| Crystal | Space group | Theory | K<sub>0</sub> [GPa] |
|---|---|---|---|
| CaTiAu2Ge | I-4m2 | HISS | 93 |
| S2 Se2 Sn5 Te1 | R3m | PET-OMat-S (machine-learned potential) | 33 |
| Fr2Ga2Sb2O | C2/m | PET-MAD-S 1.6 (machine-learned potential) | 28 |
| TaAu3Al2 | P4/mmm | PBEsol | 164 |
| Hf1 Ni2 Pt4 Zr1 | I4/mmm | PET-OMat-S (machine-learned potential) | 214 |
| Au1 La1 S2 | Pmma | MACE-MPA-0 (machine-learned potential) | 49 |
| WTiSiC3 | P3m1 | MACE-MPA-0 (machine-learned potential) | 180 |
| Hf2N2Se | P63/mmc | PET-OMat-S (machine-learned potential) | 163 |